First-principles data

We ran PBEsol on trigonal Pb6S5Se [P-3m1, No. 164] and found that its Voigt–Reuss–Hill shear modulus is 32.43 GPa, its polycrystalline Young's modulus (Hill) is 82.13 GPa, its C11 is 99.83 GPa, its C12 is 30.18 GPa and its C13 is 45.61 GPa.
When AgCuBr2 [P-4m2] is calculated with PET-MAD-S 1.6+D3(BJ) (machine-learned potential), the softest optical mode frequency at q = 0 (negative if unstable) is -55.51 cm-1.
When rhombohedral SbFeO3 [R3c, No. 161] is calculated with PBE+U, the V/N is 13 Å^3/atom.
In experiments on TiO2 (phase not stated), the band gap is 3.0 eV (298 K). When baddeleyite-type TiO2 [P21/c] is calculated with PBEsol, the calculated bandgap is 2.2 eV.
We ran PBEsol on LaCeRu2Sn2 [P-6m2] and found that its calculated density is 9.107 g cm⁻³, its mean distance to the closest neighbouring atom is 2.870 Å, its a-axis length is 4.694 Å, its c-axis lattice parameter is 13.73 Å and its mean distance between the ruthenium site and the 3 closest atoms is 2.711 Å.
We ran GW (G0W0 from PBE) on NbFeSb [F-43m] (+4.5% shear strain between [001] and [110]) and found that its calculated minimum direct band gap is 0.816 eV.
We ran PBEsol on orthorhombic BaPbZr2O6 [Amm2, No. 38] (remark: without LO-TO splitting) and found that its highest phonon wavenumber at q = 0 (without LO–TO splitting) is 720 cm-1.
We ran PBE on orthorhombic ordered Sn0.25Ge0.125Si0.625 [Pmm2, No. 25] (remark: without LO-TO splitting) and found that its highest phonon wavenumber at q = 0 (without LO–TO splitting) is 464 cm-1.
We ran PBE on rhombohedral PbSi4C5 [R3m, No. 160] (remark: doubtful: the gap is so narrow that the bands may be inverted) and found that its electron band mass is 0.43 m_0.
When monoclinic ordered In0.4Ga0.2Al0.4Sb [Cm, No. 8] (-3% equibiaxial strain in (001)) is calculated with HSE06@PBE, the calculated minimum direct band gap is 1.014 eV.
We ran PET-OMat-S (machine-learned potential) on orthorhombic Ag5PdSn2 [Pmm2, No. 25] and found that its compression modulus is 80 GPa.
We ran PBE+SOC on NiSi [P4/mmm] and found that its average DOS within approximately ±0.4 eV of the Fermi level is 0.330 states/eV per atom.
When monoclinic Mg4HfSiO8 [C2/m, No. 12] (+1% uniaxial deformation along [010]) is calculated with PBE, the V/N is 11 Å^3/atom.
We ran r²SCAN+D3(BJ) on TiS3 [P21/m] (on the lattice of HfS3) and found that its mean distance to the closest neighbouring atom is 2.257 Å and its mean distance between the titanium site and the 8 closest atoms is 2.562 Å.
When rhombohedral Pb3Sn2S2Se3 [R3m, No. 160] is calculated with PBEsol, the softest optical mode frequency at q = 0 (negative if unstable) is 26.41 cm-1.
When orthorhombic YNbCoAu [Amm2, No. 38] (at a pressure of 12 GPa) is calculated with r²SCAN, the average DOS within approximately ±0.2 eV of the Fermi level is 0.461 states/eV per atom and the average band velocity magnitude at E_F is 3.789 10⁵ m/s.